Calculated properties

1. V2RuGa (No. 71): DFT-r2SCAN avg. Im ε_inter for λ from 800 to 2500 nm 41
2. Zr2Ni4InAl (No. 164): DFT-r2SCAN avg. Im ε_inter for λ from 800 to 2500 nm 24